Computed values

[harmonic transition-state theory on optB88-vdW//rev-vdW-DF2] reaction Al(iPr-amd)(CH3)2* → Al(CH3)2* + iPr-amd* on Al/Cu-terminated η2-CuAl(001) (axes b < c < a), iPr-amd: N,N'-diisopropylacetamidinate (remark: the same calculation in rev-vdW-DF2 missed its lab check on barriers): log10 of the forward rate constant in s⁻¹ at 200 °C = 11.9, log10 of the forward rate constant in s⁻¹ at 300 °C = 12.4, log10 of the forward rate constant in s⁻¹ at 400 °C = 12.6, common logarithm of the rate constant of the back reaction in s⁻¹ per site, at 300 °C and unit coverages = 7.5, log10 of the reactive uptake coefficient per gas-surface collision at T = 300 °C = 0.0